DFT results

LiCrB2O5(OH) (Cc)
functional: r2SCAN+U
computed electronic band gap: 0.81 eV

YPd3Bi3 (Cmcm)
functional: r2SCAN+rVV10
computed electronic band gap: 0.00 eV

Ti3Mn (Fm-3m)
functional: DFT (r2SCAN)
computed electronic band gap: 0.00 eV

PbZn2O4 (Imma)
functional: DFT (r2SCAN)
computed electronic band gap: 0.55 eV

strontium carbide-II
functional: hybrid DFT (HSE06)
computed electronic band gap: 3.48 eV

CdTe (cadmium telluride) (Im-3), start: HSE06
functional: GW (G0W0@HSE06)
computed electronic band gap: 2.66 eV
measured: CdTe (phase not stated): band gap = 1.5 eV (bulk crystal)

LiAlO2 (Pmmn)
functional: hybrid DFT (HSE06)
computed electronic band gap: 7.12 eV

Cs3GeTeS3 (C2/m)
functional: hybrid DFT (HSE06)
computed electronic band gap: 1.48 eV

TaFe3 (Cmcm), no spin
functional: DFT (r2SCAN)
computed electronic band gap: 0.00 eV

NbVO5 (Cc)
functional: hybrid DFT (HSE06)
computed electronic band gap: 3.49 eV

Cs2Ba2Te3 (I4/mmm)
functional: DD-RSH-CAM with spin-orbit coupling
computed electronic band gap: 2.53 eV

Na3RuO4 (P2/c)
functional: hybrid DFT (HSE06)
computed electronic band gap: 2.86 eV

BeAl2O4 (beryllium aluminate) (Fd-3m)
functional: hybrid DFT (HSE06)
computed electronic band gap: 8.65 eV
measured: BeAl2O4 (chrysoberyl, Pnma): band gap = 9.0 eV (single crystal)

LaMnAlO4 (P3)
functional: r2SCAN+U
computed electronic band gap: 2.46 eV

Ge2VN4 (P63/mmc)
functional: DFT (r2SCAN)
computed electronic band gap: 0.00 eV

NbO(SeO3)F (Pca21)
functional: r2SCAN+rVV10
computed electronic band gap: 3.49 eV

MgPdV2O6 (Amm2)
functional: r2SCAN+U
computed electronic band gap: 0.61 eV

L12 TiPd3 (Pm-3m)
functional: DFT (r2SCAN)
computed electronic band gap: 0.00 eV

Hg2Ru2O7 pyrochlore
functional: HSE06+D3
computed electronic band gap: 1.07 eV

Mn2MoO5 (I4_1/amd)
functional: r2SCAN+U
computed electronic band gap: 1.43 eV

Zn3(PO4)2 (zinc phosphate) (P-1)
functional: hybrid DFT (HSE06)
computed electronic band gap: 5.28 eV

Cu2RhO2F (P-1)
functional: r2SCAN+U
computed electronic band gap: 0.00 eV

ZnAl2SnO6 (C2/m)
functional: r2SCAN+rVV10
computed electronic band gap: 2.33 eV

Na2Se2O7 (P-1)
functional: r2SCAN0
computed electronic band gap: 6.65 eV

MnSc2HfSe6 (P63/mcm)
functional: r2SCAN+rVV10
computed electronic band gap: 0.00 eV

MgCoSb6 (P-1)
functional: r2SCAN+rVV10
computed electronic band gap: 0.00 eV

Ti2TaN2 (C2/m)
functional: DFT (r2SCAN)
computed electronic band gap: 0.00 eV

Ni2InSb3 (P2_1/m)
functional: r2SCAN+rVV10
computed electronic band gap: 0.00 eV

BiAs (bismuth arsenide) (Fm-3m)
functional: r2SCAN+rVV10
computed electronic band gap: 0.00 eV

K8Os3TaNb4O24 (P4/mmm)
functional: hybrid DFT (HSE06)
computed electronic band gap: 1.31 eV

ScSi2O6 (P-1)
functional: DFT (r2SCAN)
computed electronic band gap: 3.19 eV

AlSi5B23 (P1)
functional: r2SCAN+rVV10
computed electronic band gap: 1.29 eV